Calculated properties

Compound & Space group & Case & Theory & Remark & Result \\
\hline
Sn$_{2}$AgAu(001) slab & P2$_{1}$/m & d$_{slab}$ = 21.1 Å & HSE06 & - & work function 4.16 eV \\
Ir6Zn3Al2Ga & Cmmm & - & PBEsol & - & density of states within about 0.4 eV of the Fermi level 0.296 states/eV per atom; shear modulus (Hill average) 115.5 GPa; Young's modulus (Hill average) 299.2 GPa; highest zone-centre vibration of the computed cell 352.8 cm⁻¹; energy of mixing from Ir2ZnAl and Ir2ZnGa in the P4/mmm structure 0.034 meV/atom; Poisson's ratio (Hill average) 0.295 \\
In$_{2}$Y$_{6}$O & Fm$\bar{3}$m & neutral In-site vacancy, 36-site supercell & LDA & - & density of states within about 0.4 eV of the Fermi level 0.964 states/eV per atom \\
Hf3Zr9Mo3C13F2 & P1 & far pair & r²SCAN & doubtful: the cell, or its vacuum, may be too small for this result & interaction energy of the pair (negative for attraction) -0.731 eV \\
MoNbS$_{2}$Se$_{2}$ & P$\bar{1}$ & neutral Nb-site vacancy, 24-site supercell & r2SCAN+rVV10 & doubtful: the average over energy may be far from the value at the Fermi level itself, and can even change the other way & density of states within about 0.4 eV of the Fermi level 0.400 states/eV per atom \\
NaRbO(100) slab & P4/nmm & d$_{slab}$ = 4.0 Å & BLYP+D3(BJ) & doubtful: it includes the strain energy of another functional's geometry & surface energy 0.64 J/m² \\
AuCuNiPt$_{3}$Co$_{2}$ & P$\bar{1}$ & - & r²SCAN & - & calculated band gap 0.00 eV \\
SrAuSi & P-3m1 & - & vdW-DF3-opt2 & - & density of states within about 0.4 eV of the Fermi level 0.630 states/eV per atom \\
CsK2ScP2O8 & P-3m1 & Ca substituting for K, 1 in 4 & DD-r2SCANH & doubtful & net spin moment of the cell 1 μB \\
PdIr$_{2}$Y$_{4}$(10$\bar{1}$1) slab & R$\bar{3}$m & d$_{slab}$ = 12.3 Å & r2SCAN-L & doubtful: it includes the strain energy of another functional's geometry & surface energy 1.34 J/m² \\
BaSi2-type BaGe$_{2}$ & - & substitutional Tl impurity at the Ge site (site 1 of 3), substituted fraction x = 1/32 & PBEsol & - & substitution energy 0.92 eV \\
MgV2O4 & I41/amd & Pb substituting for V, 1 in 8 & HSE06 & doubtful: it includes the strain energy of another functional's geometry & substitution energy 7.15 eV \\
CuAu$_{8}$(001) slab & I4/mmm & d$_{slab}$ = 7.9 Å & HSE06 & - & calculated band gap 0.00 eV \\
CaRbCl$_{3}$(100) slab & I4/mcm & d$_{slab}$ = 11.0 Å & HSE06 & - & electron affinity 1.85 eV \\
W$_{3}$NbS$_{6}$Se$_{2}$ & Imm2 & neutral S-site vacancy (next to 1 Nb and 2 W), 24-site supercell & v2-sregTM & - & density of states within about 0.4 eV of the Fermi level 0.273 states/eV per atom \\
Ti4Rh5Al & P4/mmm & (101) surface, 5.7 Å film & HSE06 & - & calculated band gap 0.00 eV \\